h-magnesium monoxide in P6<sub>3</sub>/mmc, hexagonal | SCAN (remark: doubtful: it includes the strain energy of another functional's geometry) | energy difference ΔE vs. the rock salt (B1) structure: 61.63 meV atom⁻¹
GeTe (germanium(II) telluride) in P6<sub>3</sub>/mmc, hexagonal | PBE | energy difference ΔE vs. the rock salt (B1) structure: 51.94 meV atom⁻¹